Simulation summary

At the r2SCAN+rVV10 level, InMe3 adsorbed on GaN(0001), with H on three in four of the top Ga atoms (coverage 0.95 per nm², intact) (remark: the slab has an unscreened polarization field; at best metastable, as a reacted form is lower in r2SCAN+rVV10; a bond of the surface opens) shows a closest bonding distance of adsorbate C to surface Ga of 2.14 Å, a closest bonding distance of adsorbate In to surface H of 1.84 Å, a largest Δd(In-C) on adsorption of 0.172 Å and a largest Δd(C-H) on adsorption of 0.011 Å.